Simulation summary

| compound | space group | method | remark | result |
|---|---|---|---|---|
| Sc2GeS | R-3m | r2SCAN | without scattering by electrons; metallic, and in good metals electrons carry most of the heat; the lattice part leaves out scattering by electrons, so may be too high | electronic thermal conductivity from the Wiedemann–Franz law at 300 K 28.00 W/m·K; r2SCAN-BTE κl ∥ a at 300 K 13.77 W/m·K; lattice contribution to the thermal conductivity along b at 300 K (Boltzmann transport, r2SCAN meta-GGA) 13.77 W/m·K; c-axis phonon thermal conductivity κph at T = 300 K (Boltzmann transport equation, r²SCAN meta-GGA) 13.51 W/m·K; isotopically pure average lattice thermal conductivity at 300 K (r2SCAN, BTE) 14.23 W/m·K; r2SCAN Boltzmann-transport lattice thermal conductivity κl along the best-conducting direction at 300 K 13.77 W/m·K |
| LaCoPO | P4/nmm | Boltzmann equation in the hybrid HSE06 | without scattering by electrons or spins, k-mesh untested; metallic, and in good metals electrons carry most of the heat; the lattice part leaves out scattering by electrons, so may be too high | electronic thermal conductivity at 300 K from the Wiedemann–Franz law (PBEsol) 26.00 W/m·K; anisotropy factor κ_lat(max)/κ_lat(min) at T = 300 K from the BTE with the HSE06 hybrid functional 4.07; lattice contribution to the thermal conductivity at 300 K, minimized over direction (Boltzmann equation, HSE06 hybrid functional) 5.60 W/m·K; average lattice thermal conductivity at 300 K (HSE06) 17.08 W/m·K |
| ZrTe4 | P4/mcc | Boltzmann equation in the hybrid HSE06 | without scattering by electrons; metallic, and in good metals electrons carry most of the heat; the lattice part leaves out scattering by electrons, so may be too high | electronic part of the thermal conductivity (WF law, r2SCAN, 300 K) 8.10 W/m·K; anisotropy factor κ_lat(max)/κ_lat(min) at T = 300 K from the BTE with the HSE06 hybrid functional 1.67; lattice contribution to the thermal conductivity at 300 K, minimized over direction (Boltzmann equation, HSE06 hybrid functional) 3.71 W/m·K; HSE06-BTE ⟨κl⟩ at 300 K 4.54 W/m·K |
| ScTeS | Cmcm | Boltzmann equation in r2SCAN+rVV10 | without scattering by electrons; metallic, and in good metals electrons carry most of the heat; the lattice part leaves out scattering by electrons, so may be too high | electronic part of the thermal conductivity (WF law, r2SCAN, 300 K) 20.00 W/m·K; κ_lat anisotropy (most conductive over least conductive direction) at T = 300 K in r2SCAN with a dispersion correction 4.19; lowest directional κL at 300 K (r2SCAN+vdW) 2.60 W/m·K; orientation-averaged phonon thermal conductivity at 300 K from r²SCAN Boltzmann transport calculations 7.17 W/m·K |
| Hf2GaN | P63/mmc | r2SCAN+rVV10 | without scattering by electrons; metallic, and in good metals electrons carry most of the heat; the lattice part leaves out scattering by electrons, so may be too high | electronic part of the thermal conductivity (WF law, r2SCAN, 300 K) 33.00 W/m·K; r2SCAN-BTE κl ∥ a at 300 K 14.55 W/m·K; lattice contribution to the thermal conductivity along b at 300 K (Boltzmann transport, r2SCAN meta-GGA) 14.55 W/m·K; c-axis phonon thermal conductivity κph at T = 300 K (Boltzmann transport equation, r²SCAN meta-GGA) 10.22 W/m·K; isotopically pure average lattice thermal conductivity at 300 K (r2SCAN, BTE) 13.39 W/m·K; r2SCAN Boltzmann-transport lattice thermal conductivity κl along the best-conducting direction at 300 K 14.55 W/m·K |
| Sn5Te6 | R-3m | Boltzmann equation in r2SCAN+rVV10 | without scattering by electrons; metallic, and in good metals electrons carry most of the heat; the lattice part leaves out scattering by electrons, so may be too high | electronic part of the thermal conductivity (WF law, r2SCAN, 300 K) 6.70 W/m·K; orientation-averaged phonon thermal conductivity at 300 K from r²SCAN Boltzmann transport calculations 1.63 W/m·K |
| CuGeAsTe | R3m | Boltzmann equation in r2SCAN | without scattering by electrons; metallic, and in good metals electrons carry most of the heat; the lattice part leaves out scattering by electrons, so may be too high | electronic part of the thermal conductivity (WF law, r2SCAN, 300 K) 15.00 W/m·K; max/min LTC anisotropy at 300 K (DFT-r2SCAN + BTE) 1.05; worst-direction phonon thermal conductivity kph at 300 K (Boltzmann transport, r2SCAN) 12.30 W/m·K; orientation-averaged phonon thermal conductivity at 300 K from r²SCAN Boltzmann transport calculations 12.74 W/m·K |
| HfTiInN | P-3m1 | Boltzmann equation in r2SCAN | without scattering by electrons; metallic, and in good metals electrons carry most of the heat; the lattice part leaves out scattering by electrons, so may be too high | electronic part of the thermal conductivity (WF law, r2SCAN, 300 K) 21.00 W/m·K; κL,max/κL,min (r2SCAN, 300 K) 4.12; lattice thermal conductivity along the least conductive direction at 300 K (r2SCAN) 4.57 W/m·K; orientation-averaged phonon thermal conductivity at 300 K from r²SCAN Boltzmann transport calculations 14.06 W/m·K |